DFT results

rev-vdW-DF2 run on ZrSn3S5Te3 (space group P3m1), at 1.5 GPa finished: density of states N(E) averaged over approximately E_F ± 0.4 eV = 0.331 states/eV per atom
vdW-DF3-opt2 run on CaZn (space group Pm-3m) finished: density of states N(E) averaged over approximately E_F ± 0.4 eV = 0.696 states/eV per atom
TASK run on Ti4Ir2Si3Ge (space group Amm2) finished: density of states N(E) averaged over approximately E_F ± 0.4 eV = 0.434 states/eV per atom
PBEsol+SOC run on Y8AsP3Sb4 (space group I4/mmm) finished: density of states N(E) averaged over approximately E_F ± 0.4 eV = 0.142 states/eV per atom
r2SCAN run on Mn2FeCo4Ni5 (space group Pmm2), +3% biaxial strain in the (001) plane finished: density of states N(E) averaged over approximately E_F ± 0.4 eV = 0.793 states/eV per atom, spin polarisation of the electronic states near the Fermi level = -50.33 %, highest spin magnetic moment among all atomic sites = 3.473 Bohr magnetons
PBEsol run on Pt₉LiAg₂ (space group P3̄m1), -0.8% biaxial strain in the (0001) plane finished: density of states N(E) averaged over approximately E_F ± 0.4 eV = 0.771 states/eV per atom, E_strained − E_unstrained = 2.479 meV atom⁻¹, mean biaxial stress (tension positive) = -3.295 GPa
WC run on TaNb (space group Pmm2) finished: density of states N(E) averaged over approximately E_F ± 0.4 eV = 1.394 states/eV per atom
LDA run on Co₂PdSe₄ (space group P1), P1 order finished: density of states N(E) averaged over approximately E_F ± 0.4 eV = 0.828 states/eV per atom
HSE06 run on silicon ditelluride (SiTe₂) (space group Pa3̄) finished: density of states N(E) averaged over approximately E_F ± 0.4 eV = 0.469 states/eV per atom
LAK run on LaCoNb2O7Br (space group P4/mmm) finished: density of states N(E) averaged over approximately E_F ± 0.4 eV = 0.238 states/eV per atom, spin polarisation of the electronic states near the Fermi level = -97.82 %, highest spin magnetic moment among all atomic sites = 2.672 Bohr magnetons
rMS-RPBEl run on NbSn₄S₆Se₄ (space group P3m1), +2.4% shear strain between [11-20] and [1-100] finished: density of states N(E) averaged over approximately E_F ± 0.4 eV = 0.170 states/eV per atom
r²SCAN+rVV10 run on W3MoSe4Te4 (space group Pm) finished: density of states N(E) averaged over approximately E_F ± 0.4 eV = 0.247 states/eV per atom
PBEsol run on barium iron tantalate (Ba₂FeTaO₆) (space group P4/mmm), P4/mmm order with 67% unlike pairs (remark: not the ground state) finished: density of states N(E) averaged over approximately E_F ± 0.4 eV = 0.218 states/eV per atom, spin polarisation of the electronic states near the Fermi level = -52.36 %, highest spin magnetic moment among all atomic sites = 3.564 Bohr magnetons, energy difference ΔE with respect to the P4/mmm arrangement having 33% dissimilar-atom pairs = 4.244 meV atom⁻¹
PBEsol run on Ta₂Nb₄As₃P₃ (space group Cm) finished: density of states N(E) averaged over approximately E_F ± 0.4 eV = 0.245 states/eV per atom
PBEsol run on HfZrGa₂ (space group C2) finished: density of states N(E) averaged over approximately E_F ± 0.4 eV = 0.598 states/eV per atom, ΔE relative to the I4̄m2 configuration = 0.172 meV atom⁻¹
PBEsol run on pentaniobium trisilicide (Nb₅Si₃) (space group I4/mcm) finished: density of states N(E) averaged over approximately E_F ± 0.4 eV = 0.428 states/eV per atom
PBEsol run on CeAu₄ZnGa (space group P4₂/mmc) finished: density of states N(E) averaged over approximately E_F ± 0.4 eV = 1.578 states/eV per atom, spin polarisation of the electronic states near the Fermi level = 38.78 %, highest spin magnetic moment among all atomic sites = 0.452 Bohr magnetons, ΔE relative to the I4̄m2 configuration = 4.492 meV atom⁻¹
r2SCAN run on FePtPd₃Ir₃ (space group Pmm2), spins parallel finished: density of states N(E) averaged over approximately E_F ± 0.4 eV = 0.969 states/eV per atom, spin polarisation of the electronic states near the Fermi level = 3.41 %, highest spin magnetic moment among all atomic sites = 3.485 Bohr magnetons
LDA run on RuIr₂Co (space group Pmmm), spins parallel finished: density of states N(E) averaged over approximately E_F ± 0.4 eV = 1.130 states/eV per atom, spin polarisation of the electronic states near the Fermi level = -11.37 %, highest spin magnetic moment among all atomic sites = 1.014 Bohr magnetons
OFR2 run on Sc₂Ti₂Ni₇Pd₅ (space group I4̄2m), +3% biaxial strain in the (001) plane finished: density of states N(E) averaged over approximately E_F ± 0.4 eV = 0.780 states/eV per atom
rVV10 run on FeSnPb₂O₆ (space group R3) finished: density of states N(E) averaged over approximately E_F ± 0.4 eV = 0.360 states/eV per atom, spin polarisation of the electronic states near the Fermi level = -96.91 %, highest spin magnetic moment among all atomic sites = 1.618 Bohr magnetons
SG4 run on Sb3Te3O (space group P63/m) (remark: doubtful) finished: density of states N(E) averaged over approximately E_F ± 0.4 eV = 0.355 states/eV per atom
r2SCAN run on Ni₉AlSn₂ (space group P4/mmm) finished: density of states N(E) averaged over approximately E_F ± 0.4 eV = 0.851 states/eV per atom
EV93 run on NbWMn₂ (space group Pm3̄m) finished: density of states N(E) averaged over approximately E_F ± 0.4 eV = 1.101 states/eV per atom
AM05 run on Mg₃HfRh₈ (space group P3m1) finished: density of states N(E) averaged over approximately E_F ± 0.4 eV = 0.722 states/eV per atom
r2SCAN run on UCu₂Si₂ (space group I4/mmm) (remark: doubtful: the average over energy may be far from the value at the Fermi level itself, and can even change the other way) finished: density of states N(E) averaged over approximately E_F ± 0.4 eV = 0.569 states/eV per atom
OFR2 run on TiMo2Co (space group Imm2), spins parallel finished: density of states N(E) averaged over approximately E_F ± 0.4 eV = 0.852 states/eV per atom, spin polarisation of the electronic states near the Fermi level = 1.99 %, highest spin magnetic moment among all atomic sites = 1.306 Bohr magnetons
WC run on HfV (space group Pm3̄m), spins tetrahedral finished: density of states N(E) averaged over approximately E_F ± 0.4 eV = 1.326 states/eV per atom, highest spin magnetic moment among all atomic sites = 1.530 Bohr magnetons, total energy difference ΔE relative to the FM-initialised state = -85.32 meV per V atom
AM05 run on Ba₆Bi₃S₂ (space group I4/mmm) finished: density of states N(E) averaged over approximately E_F ± 0.4 eV = 0.498 states/eV per atom
PBEsol run on Rh₃CoCu₆Al₂ (space group Cm) finished: density of states N(E) averaged over approximately E_F ± 0.4 eV = 0.637 states/eV per atom, spin polarisation of the electronic states near the Fermi level = -30.82 %, highest spin magnetic moment among all atomic sites = 1.746 Bohr magnetons
MN15-L run on Pt₃HfTeSe₇ (space group P3m1), at 1 GPa finished: density of states N(E) averaged over approximately E_F ± 0.4 eV = 0.240 states/eV per atom
BLYP run on YInRu₂O₇ (space group Imma) (remark: not the ground state) finished: density of states N(E) averaged over approximately E_F ± 0.4 eV = 0.601 states/eV per atom, spin polarisation of the electronic states near the Fermi level = -41.91 %, highest spin magnetic moment among all atomic sites = 1.258 Bohr magnetons